Calculated properties

[PBE+D3(BJ)] AlIn2As2Sb [P3m1, #156]: Voigt–Reuss–Hill shear modulus = 24.05 GPa, aggregate Young's modulus Y (VRH) = 62.64 GPa, stiffness matrix element C11 = 87.77 GPa, stiffness matrix element C12 = 37.47 GPa, stiffness matrix element C13 = 30.44 GPa